First-principles data

formula; space group; method; result
PbFCl-type EuOCl; P4/nmm; r2SCAN; B0 73 GPa
Sc2W3Si4 (scandium tungsten silicide); P21/c, no. 14; r2SCAN; "R at λ = 450 nm 47 %; R at λ = 550 nm 48 %; R at λ = 633 nm 53 %; R at λ = 650 nm 53 %"
AgZn2GaO4; I-42m; r2SCAN; non-SOC r2SCAN band gap 0.48 eV
V4Mn3Rh intermetallic; P4/mmm, no. 123; r2SCAN; "mean V Bader volume 11.2 Å^3; mean Mn Bader volume 14.6 Å^3; mean Rh Bader volume 19.8 Å^3"
Cs2PbV2O7; R-3m; r2SCAN; "mean Cs Bader volume 36.4 Å^3; mean Pb Bader volume 21.8 Å^3; mean V Bader volume 7.6 Å^3; mean O Bader volume 18.7 Å^3"
KAcCr2O8 (potassium actinium chromium oxide); P-3m1, no. 164; r2SCAN; "basal-plane hole effective mass 3.3 mₑ; hole effective mass along c 19 mₑ"
C12H8N4S4Zn; C2/c, no. 15; r2SCAN+rVV10; "principal EFG component Vzz at the Zn site -3.87 ×10²¹ V/m²; ηQ(Zn) 0.71; modulus of the zinc nuclear quadrupole coupling e²Qq/h 11.4 MHz; frequency of the uppermost Zn NQR line 3.16 MHz"
MgZn4Ga intermetallic; F-43m, no. 216; r2SCAN; "principal EFG component Vzz at the Mg site 0.00 ×10²¹ V/m²; principal EFG component Vzz at the Zn site -2.60 ×10²¹ V/m²; ηQ(Zn) 0.00; modulus of the zinc nuclear quadrupole coupling e²Qq/h 7.68 MHz; frequency of the uppermost Zn NQR line 2.30 MHz; principal EFG component Vzz at the Ga site 0.00 ×10²¹ V/m²"
YbMgSi (ytterbium magnesium silicide); Pnma, no. 62; r2SCAN; density of states at the Fermi level 0.74 per eV per atom
C2H4N8O2Zn; C2/c, no. 15; r2SCAN+rVV10; energy offset between the first and second valence bands 0.00 eV
Na2MoF6; P42/mnm; r2SCAN+U; "modulus of the molybdenum nuclear quadrupole coupling e²Qq/h 8.46 MHz; frequency of the uppermost Mo NQR line 2.54 MHz"
Cu3GeF8; C222, no. 21; r2SCAN+U; volume 13.7 Å³ per atom